{"compound": "Zn6SeTe5", "space_group": "Pm", "system": "neutral tellurium vacancy (site 1 of 5), 24-atom cell, from the pure elements", "method": "PET-OMAD-S+D3(BJ) (machine-learned potential)", "formation energy [eV]": 3.2}